DFT results

At the hybrid DFT (HSE06) level, BaAg2SiS3Se [P2_1] shows a computed VBM–CBM gap of 1.86 eV.
According to DFT (LDA), C4H10F4SiS2 [P2_1/c] has a computed direct gap Eg,dir of 5.196 eV.
At the PET-MAD-S 1.6 (machine-learned potential) level, Nb2Rh3 [Immm] shows an enthalpy of formation of -0.47 eV/atom.
According to BEEF-vdW, Pd7Cu2 [C2/m] has a density of states within about 0.2 eV of the Fermi energy of 1.393 states/eV per atom.